Simulation summary

Cu_4 on clean TiN(100), lowest form found, unreacted with the surface / r2SCAN+rVV10 (remark: this method missed its lab check) / energy gain per atom on clustering of isolated adatoms (positive if clustering is favorable) 0.88 eV / reaction energy for cluster(N) → cluster(N−1) + isolated adatom, all adsorbed 1.39 eV / E_f/atom, referenced to the bulk metal 1.30 eV / per-atom atomization energy of the supported cluster, to free atoms and the bare surface 2.83 eV / reaction energy for dissociation into adsorbed fragments of 2 and 2 atoms 1.26 eV
Al cluster (n = 6) deposited on α-cristobalite SiO₂(101) with 4.9 Q³ (single) silanols per nm², lowest form found, unreacted with the surface / DFT-PBEsol (remark: the same calculation in r2SCAN+rVV10 missed its lab check; may include a change of the surface itself; rests on an intact structure that is metastable against reacting with the surface) / energy gain per atom on clustering of isolated adatoms (positive if clustering is favorable) 1.57 eV / reaction energy for cluster(N) → cluster(N−1) + isolated adatom, all adsorbed 2.56 eV / E_f/atom, referenced to the bulk metal 1.44 eV / per-atom atomization energy of the supported cluster, to free atoms and the bare surface 2.37 eV / reaction energy for dissociation into adsorbed fragments of 4 and 2 atoms 3.71 eV / reaction energy for dissociation into adsorbed fragments of 3 and 3 atoms 3.31 eV
cluster of 6 Ag atoms on Ag(111), lowest form found, unreacted with the surface / DFT-PBEsol (remark: the same calculation in r2SCAN+rVV10 missed its lab check) / energy gain per atom on clustering of isolated adatoms (positive if clustering is favorable) 0.31 eV / reaction energy for cluster(N) → cluster(N−1) + isolated adatom, all adsorbed 0.48 eV / E_f/atom, referenced to the bulk metal 0.44 eV / per-atom atomization energy of the supported cluster, to free atoms and the bare surface 2.65 eV / reaction energy for dissociation into adsorbed fragments of 4 and 2 atoms 0.79 eV / reaction energy for dissociation into adsorbed fragments of 3 and 3 atoms 0.96 eV
2-atom Rh cluster adsorbed on Cl-passivated Si(100)-2×1, one Cl bonded to every dimer atom, lowest form found, including any reaction with the surface / r2SCAN+rVV10 (remark: this method missed its lab check; an atom lies within the surface; it reacts with the surface, and a lower structure may well be missing) / energy gain per atom on clustering of isolated adatoms (positive if clustering is favorable) 0.31 eV / E_f/atom, referenced to the bulk metal 0.53 eV / per-atom atomization energy of the supported cluster, to free atoms and the bare surface 5.26 eV
titanium cluster containing 5 atoms, supported on copper(111), lowest form found, unreacted with the surface / DFT-PBEsol (remark: the same calculation in r2SCAN+rVV10 missed its lab check) / energy gain per atom on clustering of isolated adatoms (positive if clustering is favorable) 0.95 eV / reaction energy for cluster(N) → cluster(N−1) + isolated adatom, all adsorbed 1.17 eV / E_f/atom, referenced to the bulk metal 1.04 eV / per-atom atomization energy of the supported cluster, to free atoms and the bare surface 4.79 eV / reaction energy for dissociation into adsorbed fragments of 3 and 2 atoms 1.34 eV
a 4-atom Bi cluster on monolayer WSe2, lowest form found, unreacted with the surface / r2SCAN+rVV10 (remark: this method missed its lab check) / energy gain per atom on clustering of isolated adatoms (positive if clustering is favorable) 1.84 eV / reaction energy for cluster(N) → cluster(N−1) + isolated adatom, all adsorbed 3.15 eV / per-atom atomization energy of the supported cluster, to free atoms and the bare surface 2.13 eV / reaction energy for dissociation into adsorbed fragments of 2 and 2 atoms 3.24 eV
a 6-atom Ta cluster on bare monoclinic HfO2(-111), lowest form found, unreacted with the surface / r2SCAN+rVV10 (remark: this method missed its lab check; rests on an intact structure that is metastable against reacting with the surface) / energy gain per atom on clustering of isolated adatoms (positive if clustering is favorable) 2.49 eV / reaction energy for cluster(N) → cluster(N−1) + isolated adatom, all adsorbed 2.82 eV / reaction energy for dissociation into adsorbed fragments of 4 and 2 atoms 3.65 eV
a 3-atom W cluster on bare α-Al2O3(0001), lowest form found, unreacted with the surface / rev-vdW-DF2 (remark: the same calculation in r2SCAN+rVV10 missed its lab check; the flat form isn't level) / energy gain per atom on clustering of isolated adatoms (positive if clustering is favorable) 2.67 eV / reaction energy for cluster(N) → cluster(N−1) + isolated adatom, all adsorbed 4.54 eV / E_f/atom, referenced to the bulk metal 3.54 eV / per-atom atomization energy of the supported cluster, to free atoms and the bare surface 5.19 eV